Calculated properties

Calculations on the boron interstitial (B_i) in 4H-SiC [P6_3mc, no. 186] with r²SCAN with HSE06 band edges (remark: a lower state may be missing; such peaks were too low in GaN) yield a PL peak position for radiative electron capture by the +2 charge state of 1.09 eV.

With rev-vdW-DF2//r²SCAN+rVV10, we obtain for the reaction O-H* + Ru(tmm)(CO)3 → O-Ru(CO)3(tmm·H)* (Ru(tmm)(CO)3 = tricarbonyl(trimethylenemethane)ruthenium) at a full inhibitor layer of trimethoxy(propyl)silane (bound by Si(nPr)(OMe)3 + H* → SiC5H13O2* + CH4O; 1.8 per nm²) on TiN(111) capped by 1 ML O in the next-layer N positions, with one in three O bearing H (surface cell area 1.62 nm²) (remark: not checked against measurements) an adsorbed-product state energy with respect to the isolated reactants of 1.04 eV.

With HSE06-D3(BJ)//r²SCAN+rVV10, we obtain for tetrakis(dimethylamido)titanium adsorbed on a full inhibitor layer of bis(dimethylamino)dimethylsilane (bound by SiMe2(NMe2)2 + H* → SiC4H12N* + C2H7N; 2.1 per nm²) on a-SiO2 (4.1 OH/nm²) (surface cell area 1.45 nm²) (remark: not checked against measurements; one patch of a glass that a learned potential made; the slab has a lower form) an adsorption energy for molecular (undissociated) adsorption, negative if favorable of -0.77 eV.

With r2SCAN, we obtain for an H atom (neighbours Ga at 1.61 Å (which has 3 O), Ga at 1.76 Å (3 O); nearest O at 2.40 and 2.65 Å) at an O vacancy holding two H (charge 0; as two H on metals; the missing O was bonded to 3 Ga; nearest metals Ga at 1.6 Å, Ga at 2.0 Å, Ga at 2.1 Å, Ga at 3.5 Å and Ga at 3.5 Å) in amorphous Ga-Zn oxide (Ga:Zn = 5:1) (remark: such values missed their lab check, which had only other elements; a learned potential made the glass) a quadrupolar coupling C_Q(²H) of 0.091 MHz and an EFG tensor asymmetry of 0.17.

With PBE0-D3(BJ)//ωB97X-D3(BJ), we obtain for the gas-phase dissociative ionization e⁻ + Ti(OtBu) → Ti⁺ + OtBu + 2 e⁻ (remark: not checked against measurements; a ground state's spin is unsure) a 0 K thermochemical threshold energy of 10.47 eV.

Calculations on rhodium substituting for copper (RhCu) in theta-CuAl2 with RPBE (remark: not checked against measurements) yield a relaxation volume ΔV_rel of 2.6 Å^3, a dE_f/dε for biaxial strain in the (001) plane, tension positive of -16 meV/% and a formation energy change per unit tensile strain under [100] uniaxial stress of -5 meV/%.

Calculations on SiHF2* → SiHF* + F* on the Ni/Si-terminated NiSi(010) surface (lattice parameters b < a < c) with r²SCAN+rVV10//rev-vdW-DF2 (remark: not checked against measurements) yield a ΔE_rxn (species adsorbed separately) of -0.69 eV.

With rev-vdW-DF2, we obtain for Ru(C2H5)Cp(CO) adsorbed on Ru(0001) (remark: some starts fell apart, so it may be short-lived) a nearest-neighbor distance from adsorbate Ru to surface Ru of 2.63 angstrom, a shortest C–Ru bond length between adsorbate and surface of 2.01 angstrom, a shortest H–Ru bond length between adsorbate and surface of 1.79 angstrom, a shortest O–Ru bond length between adsorbate and surface of 2.25 angstrom, a maximum Ru-C bond length within the adsorbate of 2.35 angstrom and a C–H bond distance in the adsorbate of 1.24 angstrom.